Computed values

We ran DFT (r2SCAN) on Lu4AlNbO10 (space group Cc) (remark: doubtful: it includes the strain energy of another functional's geometry) and found that its ΔH_f is -3.5 eV per atom.

We ran r²SCAN+rVV10 on NaCl-type vanadium(II) oxide and found that its computed band-gap energy is 0.0 eV.